According to PET-OMat-S (machine-learned potential), Y3Ni13B2 [P6/mmm] (pressurized to 4.5 GPa) has an average volume per atom of 12.4 Å^3/atom.
According to PBE+D3(BJ), ordered CuIn0.5Ga0.5O2 [P-3m1] (+2.4% isotropic strain within the (10-10) plane) has an average volume per atom of 13.0 Å^3/atom.
At the PET-MAD-S 1.6 (machine-learned potential) level, LaRhSi3 [I4mm] (+1.2% shear strain between [100] and [001]) shows a lowest q = 0 optical phonon frequency ν_opt (minus sign if imaginary) of 113.2 cm^-1.
According to LDA, W2MoO9 [P4/mmm] has an electronic density of states near the Fermi level (within about 0.4 eV) of 0.117 states/eV per atom.
At the PBE level, ordered Li9Sn2.5Si1.5 [P3m1] shows a theoretical density of 2.910 g/cm³, an average distance from each atom to its closest neighbor of 2.688 Å, a cell parameter a of 4.600 Å, a lattice parameter c of 25.00 Å and a mean distance between the Sn site and its first-shell neighbors of 2.970 Å.
According to PBE, Sr2MnPtO6 [P4/mmm] (remark: doubtful) has a largest local spin magnetic moment μ_spin of 2.868 μ_B.
At the r2SCAN level, TaIr3O8 [Cmmm] (remark: doubtful: it includes the strain energy of another functional's geometry) shows a formation enthalpy of -1.50 eV atom⁻¹.
According to r2SCAN, Nb2TiVS8 [Cm] (+3% isotropic strain within the (001) plane) has a net magnetization of 0.19 μ_B/atom.